Calculated properties

Within PBEsol, orthorhombic Zn₂Mg₂Cs₄As₃P [Fmm2] (remark: doubtful) is found to have a harmonic mean of the directional hole effective masses of 0.541 m_e.
monoclinic SnTaSi₂CGe₃ [Cm] was studied in PET-MAD-S 1.6 (machine-learned potential), where its bulk modulus B equals 78 GPa.
monoclinic Ga₄V₃Ta [Cm] was studied in PBEsol, where its formation enthalpy equals -0.19 eV per atom.
tetragonal PtSr₂H₄ [I4/mmm] (-2% biaxial strain in the (001) plane) was studied in r2SCAN, where its strain-induced change in total energy equals 3.728 meV/atom and its mean biaxial stress (tension positive) equals -2.092 GPa.
tetragonal CdK₂GeS₄ [I-4] was studied in rev-vdW-DF2, where its CBM effective mass equals 0.34 m_e.
Within WC, Au4TeSe5 [I4/m] is found to have a near-Fermi-level density of states (DOS, window half-width ≈ 0.2 eV) of 0.422 states/eV per atom.
Within PBEsol, tetragonal AlSc₂N₃ [I4/mmm] (at 3 GPa) is found to have a softest optical mode frequency at q = 0 (negative if unstable) of 162.0 1/cm.
Within MVS, monoclinic AlGaIn₂P₄ [Cm] is found to have a calculated minimum direct energy gap of 2.178 eV.
rhombohedral ordered SnS₀.₅Te₀.₅ [R-3m] (at 2 GPa) was studied in rVV10, where its atomic volume equals 28.3 Å³ per atom.
tetragonal Ru₄TiY₃ [P4/mmm] was studied in PBEsol, where its atomic volume equals 17.6 Å³ per atom.
Within HSE06, tetragonal Ni₄Se₃O [I-42m] is found to have an atomic volume of 16.0 Å³ per atom.
orthorhombic ordered Hg₀.₅Zn₀.₅S [Pna2₁] was studied in LDA, where its atomic volume equals 21.5 Å³ per atom.
Within HSE06, monoclinic GaBiO₃ [Cm] is found to have an atomic volume of 13.2 Å³ per atom.
orthorhombic TiWSiGe₃ [Amm2] was studied in r2SCAN, where its formation enthalpy equals -0.13 eV per atom.
MoPt2-type Pt₂V [Immm] (+2% biaxial strain in the (001) plane) was studied in WC, where its near-Fermi-level density of states (DOS, window half-width ≈ 0.2 eV) equals 0.761 states/eV per atom, its mean carrier speed at the Fermi energy equals 4.264 10⁵ m/s, its strain-induced change in total energy equals 18.26 meV/atom and its mean biaxial stress (tension positive) equals 9.144 GPa.
Within optB88-vdW, cubic AgCu₄Sr [F-43m] is found to have a near-Fermi-level density of states (DOS, window half-width ≈ 0.2 eV) of 0.577 states/eV per atom.